{"formula": "Hg2SSe", "sg": "P3m1, #156", "xc": "DFT-PBEsol", "C44 [GPa]": 12.19, "Hill-averaged Poisson ratio": 0.378, "polycrystalline longitudinal elastic wave velocity v_l [km/s]": 3.083, "isotropic aggregate V_S [km/s]": 1.368, "elastic-constant Debye temperature T_D [K]": 152.7}
{"formula": "LiBiTiSnO6", "sg": "R3", "case": "+2.25% uniaxial strain along [11-20]", "xc": "DFT-PBEsol", "E(ε) − E(0) [meV per atom]": 1.751, "σ (uniaxial, tension positive) [GPa]": 1.689}